Q: What does GGA-PBEsol give for KFrI2 (R-3m, rhombohedral) (under biaxial strain of +3% in the (0001) plane, other dimensions fixed)?
A: The lowest optical phonon frequency at Γ (imaginary shown as negative) is 41.20 1/cm, the mean high-frequency relative permittivity is 2.889, the isotropically averaged refractive index n(λ → ∞) is 1.700 and the extraordinary minus ordinary refractive index is 0.009.

Task: estimate the rVV10 result for Nb2PdTe6 (C2/m, monoclinic).
Answer: K0 34 GPa

Q: What does r2SCAN+D4 give for Zn3MgNa2KRbP4 (Cm, monoclinic) (remark: doubtful)?
A: The directionally averaged hole effective mass (harmonic mean) is 0.559 m₀.

Q: What does r2SCAN+D3(BJ)-ATM give for MgV5 (Cmmm, orthorhombic)?
A: The enthalpy of formation is 0.21 eV/atom.

Task: estimate the HISS result for Rb2TaF4 (I4/mmm) (on the lattice of Rb2VF4).
Answer: electronic density of states near the Fermi level (within about 0.4 eV) 0.239 states/eV per atom

Task: estimate the GGA-PBEsol result for fluorite-type Al2Pt (-2.4% uniaxial strain parallel to [111]).
Answer: electronic density of states near the Fermi level (within about 0.2 eV) 0.392 states/eV per atom, average Fermi velocity 9.852 10⁵ m/s, strain energy per atom 3.834 meV per atom and uniaxial stress (tension positive) -2.949 GPa

Q: What does GGA-PBEsol give for Lu3Se2SF3 (R32, rhombohedral)?
A: The average electron effective mass is 0.28 m₀.

Q: What does r²SCAN give for Mo2AlInO8 (P-3m1, trigonal) (biaxial ε∥ = -0.5%, (0001) plane) (remark: without LO-TO splitting)?
A: The highest-frequency Γ mode without LO–TO splitting is 1018 1/cm.

Q: What does OFR2 give for ZrAg2P2 (P-3m1, trigonal)?
A: The enthalpy of formation is -0.48 eV/atom.

Q: What does HSE give for Pt3Rh (Pmmm, orthorhombic) (remark: doubtful: it includes the strain energy of another functional's geometry)?
A: The enthalpy of formation is -0.01 eV/atom.

Q: What does RPA@r2SCAN give for PbSr3S4 (P4/mmm, tetragonal)?
A: The enthalpy of formation is -2.09 eV/atom.

Q: What does GGA-PBEsol give for Sc4SiSe3 (I4/mmm, tetragonal) (+2% uniaxial strain parallel to [100])?
A: The V/N is 20.0 Å³ per atom.

Q: What does r²SCAN give for LaSi2TaO8 (I-4, tetragonal) (remark: without LO-TO splitting)?
A: The highest-frequency Γ mode without LO–TO splitting is 866 1/cm.

Q: What does GGA-PBEsol give for GaRhLa (Amm2, orthorhombic)?
A: The electronic density of states near the Fermi level (within about 0.4 eV) is 0.675 states/eV per atom, the G_VRH is 28.46 GPa, the Hill-averaged Young's modulus is 77.16 GPa, the highest zone-center phonon frequency of the computed cell is 233.0 1/cm, the Drude ħω_p (rms average over x, y and z) is 4.484 eV and the ρ × λ (directional average) is 12.28 10⁻¹⁶ Ω m².

Q: What does r²SCAN give for Cu3TaSe3Te (R3m)?
A: The V/N is 23.7 Å³ per atom.

Q: What does TPSS give for PdYAs (P6_3mc, hexagonal)?
A: The electronic density of states near the Fermi level (within about 0.2 eV) is 0.189 states/eV per atom.